First-principles data

At the AM05 level, PtFeMnTi in Pmmm, No. 47 (under uniaxial strain of +2.4% in the [001] direction, other dimensions fixed) shows a net magnetic moment of 1.1 μB/atom.
According to DFT-r2SCAN, MnVBaP2 in I-4m2, No. 119 (biaxially strained by -0.75% in the (001) plane) (remark: doubtful) has a net magnetic moment of 0.3 μB/atom.